Simulation summary

DD-PBE0 on HSE06 geometries run on zincblende GaP, nearest-neighbor Va_P–Va_Ga pair, charge -3, spin 1/2, about Cs symmetry, nucleus: P with 4 Ga at 2.34 to 2.42 Å, 5.77 Å from the atom with the most spin, mean of 2 alike (remark: the isotropic part lacks core polarization) finished: ³¹P Fermi contact hyperfine constant = 123 MHz, ³¹P anisotropic hyperfine coupling constant b (A∥ = a + 2b) = 9.70 MHz
PBEsol + Boltzmann transport with a constant mean free path run on shandite-type Ni3In2S2, structure optimized with r2SCAN (remark: the same calculation in r2SCAN missed its lab check; so anisotropic that a polycrystal's value can lie far from the mean) finished: ordinary R_H at 295 K (H ∥ a, low-field limit, negative if electron-like) = -1.34 ×10⁻¹⁰ m³/C, low-field ordinary Hall coefficient R_H at 295 K for B ∥ c = 3.78 ×10⁻¹⁰ m³/C, direction-averaged initial slope dρ_H/dB of the ordinary Hall resistivity at 295 K (negative if electron-like) = 0.364 ×10⁻¹⁰ m³/C
DFT (r2SCAN) run on antipolar orthorhombic (Pbca) ZrO2 with Ge on 12.5% of the cation sites, with the dopants filling adjacent cation planes in turn, normal to the polar phase's a axis, Zr28Ge4O64 cell at its equilibrium lattice parameters (remark: not checked against measurements) finished: energy referenced to the polar Pca21 structure = 35.3 meV per formula unit
r²SCAN+rVV10 run on β-Si3N4(0001) functionalized with NH2 at 6.0/nm² and NH at 6.0/nm², band of the antisymmetric C-H stretch of CH3 bonded to C (6 modes per cell) at the reacting site after the step N-H* + Hf(NEtMe)4 → N-Hf(NEtMe)3* + HNEtMe, cell area 1.5 nm² (remark: not checked against measurements; the product may have lower forms) finished: IR band intensity per simulation cell (electric field along the surface normal) = 32 km/mol
ωB97M-V//r²SCAN+rVV10 run on SiMe3Cl adsorbed on bare α-quartz SiO2(0001), closed by siloxane bridges, 0.70 intact molecules per nm² (remark: not checked against measurements) finished: adsorption energy (negative if bound) = -0.38 eV
r²SCAN+rVV10//rev-vdW-DF2 run on surface reaction MoOBr4_ads → MoOBr3_ads + Br_ads on single-crystal Mo(321) (remark: the same calculation in rev-vdW-DF2 missed its lab check) finished: activation barrier relative to the adsorbed reactant = 0.03 eV, E_TS relative to the gas-phase reactant = -7.32 eV
rev-vdW-DF2 run on iPr-dad adsorbed on Si-terminated NiSi2(111), iPr-dad: 1,4-diisopropyl-1,4-diazabutadiene (remark: this method missed its lab check) finished: adsorption energy E_ads (negative = bound) = -2.68 eV, energy of formation from CH4(g), NH3(g) and H2(g) = 5.61 eV
hybrid DFT (HSE06) run on O interstitial in an amorphous In-Ga mixed oxide (In:Ga = 1:2 by moles of metal), ε_F at the CBM, chemical potential from ½O2, site with a peroxo group for q = 0, binding Ga (1.95 Å) and In (2.18 Å) through one O, and two In (2.14, 2.15 Å) through the other (remark: a learned potential made the glass; not checked against measurements, and a related check on crystals missed; a single hole may be bound too weakly; one site in one model; includes a lasting rearrangement of the glass) finished: formation energy in charge state -1 = 0.33 eV
r²SCAN with spin–orbit coupling + Boltzmann transport with a constant mean free path run on C15 HfNi2 [Fd-3m], structure optimized with r2SCAN (remark: the same calculation in r2SCAN missed its lab check; the mean Hall coefficient's sign depends on the scattering that is assumed) finished: ordinary Hall coefficient R_0 in the weak-field limit at 295 K (negative for electron-like carriers) = 2.69 ×10⁻¹⁰ m³/C
HSE06-D3//r²SCAN+rVV10 run on SiMeCl3 adsorbed on fluorinated monoclinic HfO2(-111), with 18.3 F per nm², 0.76 intact molecules per nm² (remark: not checked against measurements; the surface is metastable, as it has a lower form) finished: adsorption energy (negative if bound) = -0.64 eV
optB88-vdW//rev-vdW-DF2 run on breakdown of Zn(C2H5)2F already adsorbed on ruthenium (0001) into Zn(C2H5)F* and C2H5* (remark: the same calculation in rev-vdW-DF2 missed its lab check) finished: activation barrier relative to the adsorbed reactant = 0.01 eV
HSE06 on r²SCAN geometries run on amorphous In-Ga-Zn-O (In:Ga:Zn = 1:3:2), O atom (bonded to 2 Ga and 2 Zn; 3.60 Å from the defect) at an O vacancy (charge 0; the missing O was bonded to 1 In and 3 Ga; nearest metals Ga at 1.4 Å, Ga at 1.5 Å, Ga at 2.4 Å, In at 2.4 Å and Ga at 3.2 Å) (remark: such values missed their lab check; a learned potential made the glass) finished: ¹⁷O NMR quadrupolar coupling parameter C_Q = 4.04 MHz
DFT (r2SCAN) run on ZrN [Fm-3m], (100) slab, slab thickness 16.1 Å, 1×1 surface unit cell, geometry optimized, interplanar distance at the cut 2.29 Å, mixed Zr/N termination on both faces, Zr at depth 0.17 Å from the uppermost atom finished: outward displacement from the ideal bulk position = -0.12 angstrom, displacement parallel to the surface from the ideal bulk site = 0.00 angstrom, net Bader charge = 2.00 e, nearest Zr–N separation = 2.152 angstrom
RPBE on rescaled r²SCAN geometries run on Al [Fm-3m], Cu on one Al site paired with F displaced from the center of a second, vacant Al site, 3.34 Å pair in a 108-site cell, parent sites 2.82 Å apart, 1 host atom common to both first shells, F–Al coordination number 3 (remark: the same calculation in r2SCAN missed its lab check on indium's pairs in Cu and Ag; takes r2SCAN's k-mesh correction, which is too large for this functional; may include binding to the vacancy beside F; may not be converged with the k-mesh) finished: binding energy (positive for attraction) = 0.074 eV
rev-vdW-DF2 run on Ni2Si [Pnma], (012) slab, outer planes as cut: Si/Si/Ni/Ni at depths of 0.0/0.1/0.4/0.5 Å, axes: 5.0 × 3.7 × 7.0 Å (remark: not checked against measurements) finished: surface energy per unit area (at mid-range chemical potentials) = 2.16 J/m², surface energy per unit area (Si-poor limit) = 2.30 J/m², surface energy per unit area (Si-rich limit) = 2.03 J/m²
DFT (r2SCAN) run on Li/Ta co-substituted wurtzite AlN with cation-site fractions of 4.17% Li and 4.17% Ta, stress-free, Al44Li2Ta2N48 SQS supercell, one configuration (remark: the same calculation in r2SCAN+rVV10 missed its lab check) finished: ε_∞ perpendicular to c = 4.37, ion-clamped dielectric constant parallel to c = 4.62
r²SCAN+rVV10 on rescaled rev-vdW-DF2 geometries run on single Si-for-Pd substitution in the uppermost atomic plane of Pd(111) (remark: the same calculation in rev-vdW-DF2 missed its lab check on pure metals) finished: Si-for-Pd substitution energy vs. solid silicon and palladium = -2.25 eV, solute segregation energy (zero at the corresponding site 4.5 Å deep, negative where this site is more stable) = -0.26 eV
r²SCAN+rVV10 run on Si0.5Ge0.5(100)-(2×1) slab with every dimer atom bonded to a single H, etch step (*Ge)(*GeH)(*Si)SiH + HCl(g) → (*Ge)(*Si)SiHCl + *GeH2 (HCl breaking the Si-Ge dimer bond), initial bond lengths at one Si site: Si–H 1.49 Å, Si–Si 2.36 Å, Si–Ge 2.40 and 2.45 Å, cell area 1.22 nm² (remark: one random arrangement of the alloy) finished: new Si–Cl bond length in the product = 2.07 angstrom, new Ge–H bond length in the product = 1.52 angstrom
LAK with a full core hole on r²SCAN geometries run on amorphous In-Ga-Zn oxide (In:Ga:Zn = 10:1:1), O atom (neighbours Ga at 1.87 Å (which has 4 O), In at 2.11 Å (4 O), In at 2.15 Å (5 O); 2.5 Å from the defect) at an O vacancy (charge 0; the missing O was bonded to 3 In; nearest metals In at 1.8 Å, In at 2.3 Å, In at 2.3 Å, In at 3.1 Å and In at 3.6 Å) (remark: such values missed their lab check; a learned potential made the glass; it may ionize in a larger cell) finished: O K-edge absorption onset shift relative to the same atom without the defect = -0.52 eV, defect-induced shift of the same atom's O K-edge absorption centroid = -0.08 eV
DFT-LDA run on scandium-doped AlN, hexagonal BN-like polymorph with planarity enforced, 25% cation-site doping, in-plane lattice fixed to that of wurtzite (0001) at +2% biaxial strain, one Al36Sc12N48 special quasirandom structure (remark: not checked against measurements) finished: cell parameter a = 3.267 angstrom, c lattice parameter = 4.315 angstrom
r²SCAN+rVV10 with PBEsol's Born charges and ε∞ run on TiO2:Zr (rutile, 4 Zr_Ti in 8 f.u.), one quasi-random Cm cell relaxed to zero stress and then held at fixed strain, undistorted rutile axes a ≤ b, single domain at 0 K (remark: this method missed its lab check; the cell is polar, so this may be a frozen ferroelectric's response; its symmetry isn't settled; undoped rutile TiO2 comes out much too soft) finished: ε_r along c between E = −1 and +1 MV/cm = 133, field-induced polarization at 1 MV/cm along c (stiffer field polarity) = 9.43 μC/cm², electrostatic energy density stored under a c-axis field of 1 MV/cm in the stiffer sense = 4.39 J/cm³, polarization change ΔP from 0 to 1 MV/cm along the softer of the ±c directions = 13.88 μC/cm², stored energy density W at E = 1 MV/cm (E ∥ c, softer sense) = 7.07 J/cm³
HSE06 on r²SCAN geometries run on low-density non-crystalline InGaZnO4 (mass density 5.53 g/cm³), Ga atom (with a share of the trapped electrons; neighbours O at 1.86, 1.87 and 1.88 Å; nearest metal Ga at 2.40 Å; 2.53 Å from the defect) at an O vacancy holding one H (charge -1; as H on metal; the missing O was bonded to 1 In and 2 Ga; nearest metals Ga at 1.6 Å, In at 2.1 Å, Ga at 2.5 Å, Zn at 3.4 Å and In at 3.5 Å) (remark: such values missed their lab check; a learned potential made the glass; metals trap two of the electrons, and in HSE06 such forms are almost never as stable as charge +1; includes a lasting rearrangement of the glass) finished: ⁷¹Ga C_Q = 18.2 MHz, EFG tensor asymmetry = 0.76
ωB97M-V//ωB97X-D3(BJ) run on RhCl(CO)2···Si2Cl6 precursor complex on the gas-phase silylation pathway to Rh(SiCl3)(CO)2 + SiCl4, singlet state (remark: not checked against measurements) finished: relative enthalpy ΔH at 298 K (isolated reactants taken as zero) = -69.9 kJ mol⁻¹
rev-vdW-DF2 run on surface reaction CH2CHCHCH2_ads → CH2CHCCH2_ads + H_ads on single-crystal Ir(211) (remark: not checked against measurements) finished: reaction energy at infinite separation of the adsorbed species = 0.20 eV